Computed values

Within DD-PBE0, orthorhombic HfGe2TiO8 (Cmmm, no. 65) is found to have a calculated electronic band gap of 3.22 eV. Ba3OS2 (P-3m1) (+2.4% uniaxial strain along [1-100]) was studied in hybrid DFT (HSE06), where its softest optical mode frequency at q = 0 (negative if unstable) equals -25.65 1/cm. rhombohedral CaIrGaMg (R3m, no. 160) was studied in DFT-PBEsol, where its orientation-averaged ρλ product equals 14.15 10⁻¹⁶ Ω m², its in-plane ρλ product equals 11.26 10⁻¹⁶ Ω m², its ρ_0λ along c equals 29.06 10⁻¹⁶ Ω m², its ν (Hill average) equals 0.338, its polycrystalline longitudinal sound velocity equals 3.638 km s⁻¹ and its polycrystalline shear wave velocity equals 1.800 km s⁻¹. Within DFT-PBEsol, monoclinic La4PdPtSi6 (C2, no. 5) is found to have an electronic density of states near the Fermi level (within about 0.4 eV) of 0.499 states/eV per atom, a Voigt–Reuss–Hill shear modulus of 53.88 GPa, a VRH-averaged elastic modulus E of 137.6 GPa, a highest zone-center phonon frequency of the computed cell of 401.4 1/cm, a formation energy referenced to the Imm2 phases of La2PdSi3 and La2PtSi3 of -0.490 meV/atom and a ν (Hill average) of 0.277. Within DFT-PBEsol, In4GaAl3P8 (P-4m2) is found to have a softest optical mode frequency at q = 0 (negative if unstable) of 44.55 1/cm, an ε_∞ (isotropic average) of 9.905, an isotropic average of the lattice thermal conductivity tensor at 300 K of 29.98 W/m-K, an in-plane (⊥ c) lattice thermal conductivity at 300 K of 34.95 W/m-K, a c-axis component of the lattice thermal conductivity tensor at 300 K of 20.03 W/m-K and a mean phonon thermal conductivity κ_ph at 300 K, excluding phonon-isotope scattering of 30.16 W/m-K. Within OFR2, AlNi2In (P63/mmc) is found to have an electronic density of states near the Fermi level (within about 0.2 eV) of 0.439 states/eV per atom. Within DFT-PBEsol, monoclinic In10PN (P2/m, no. 10) (remark: doubtful: the cells may differ in a second way, such as a distortion that only some of them made, so their differences needn't come from the stated change) is found to have an electronic density of states near the Fermi level (within about 0.4 eV) of 0.355 states/eV per atom. Within vdW-DF2, SnBi4S7 (P-3m1) is found to have a heat of formation of -0.50 eV/atom. Within DFT-PBEsol, rhombohedral Pb5S2Se2Te (R3m, no. 160) ([0001] axis strained uniaxially by -1%) (remark: without LO-TO splitting) is found to have a highest Γ-point phonon frequency of 218 1/cm. Within PET-OMAD-S (machine-learned potential), tetragonal BaZrN2 (P4/nmm, no. 129) is found to have a cell volume per atom of 17.9 Å3/atom. tetragonal MgZnO2 (I41/amd, no. 141) was studied in HSE06+BSE, where its n(589 nm) with excitonic effects equals 1.977. monoclinic SbVO4 (C2, no. 5) was studied in DFT (r2SCAN) (remark: doubtful: two programs disagree under PBEsol), where its total (electronic + ionic) dielectric constant equals 21.2. rhombohedral ZnGePAs (R3m, no. 160) (1 GPa) was studied in PET-OMat-S (machine-learned potential), where its cell volume per atom equals 21.8 Å3/atom. Within PET-OMat-S (machine-learned potential), cubic Cs2SrFeO6 (Fm-3m, no. 225) (remark: not the ground state) is found to have a Voigt–Reuss–Hill shear modulus of 28.06 GPa, a VRH-averaged elastic modulus E of 72.69 GPa, an elastic stiffness c11 of 102.4 GPa, an elastic stiffness c12 of 37.46 GPa, an elastic stiffness c44 of 25.46 GPa and a ν (Hill average) of 0.295. HfMoTiN3 (P-3m1) was studied in MS-PBEl, where its heat of formation equals -1.09 eV/atom. Within DFT (r2SCAN), orthorhombic CaLaGaSi (Amm2, no. 38) is found to have a cell volume per atom of 26.0 Å3/atom. Within MEAM (force field), V2Ni (Fmmm) (remark: doubtful: it relaxed to a cell whose proportions differ from the given one's by over 8%; without LO-TO splitting) is found to have a highest Γ-point phonon frequency of 333 1/cm. Within rigid-ion Morse (force field), rutile-type ZrO2 (P42/mnm) (at 8 GPa) is found to have a softest optical mode frequency at q = 0 (negative if unstable) of 109.4 1/cm. Within DFT-PBEsol, tetragonal Ti4MoAl3 (P4/mmm, no. 123) is found to have a density of 4.872 g/cm3, a mean NN distance of 2.723 Å, a lattice parameter a of 3.249 Å, a length of lattice vector c of 11.89 Å and a ⟨d_NN⟩ (Al site, 8-fold coordination) of 2.749 Å. Within DFT-PBEsol, tetragonal Mo2Co (I4/mcm, no. 140) is found to have an in-plane ρλ product of 9.615 10⁻¹⁶ Ω m², a ρ_0λ along c of 6.753 10⁻¹⁶ Ω m², a ν (Hill average) of 0.317, a polycrystalline longitudinal sound velocity of 6.598 km s⁻¹, a polycrystalline shear wave velocity of 3.418 km s⁻¹ and a Debye characteristic temperature from elastic data of 477.1 K. orthorhombic GaTaO4 (Cmmm, no. 65) ([100] axis strained uniaxially by +1%) was studied in DFT (r2SCAN), where its cell volume per atom equals 11.0 Å3/atom. hexagonal NaBeBi (P63/mmc, no. 194) was studied in hybrid DFT (HSE06) (remark: without LO-TO splitting), where its highest Γ-point phonon frequency equals 498 1/cm. Within hybrid DFT (HSE06), rhombohedral Ga2Al2P3Sb (R3m, no. 160) (under +4.5% shear between [0001] and [1-100]) (remark: without LO-TO splitting) is found to have a highest Γ-point phonon frequency of 452 1/cm. rhombohedral Pb5SSe2Te2 (R3m, no. 160) was studied in HISS, where its cell volume per atom equals 30.5 Å3/atom.